{"compound": "MnSbO2I", "space_group": "P2_1/m", "method": "AM05+U", "remark": "not the ground state", "hole mass (harmonic mean over directions) [m_e]": 1.159, "largest spin moment on one atom [μB]": 4.566}
{"compound": "Cs4Cd2SnSi", "space_group": "Amm2", "method": "r2SCAN", "hole mass (harmonic mean over directions) [m_e]": 0.697}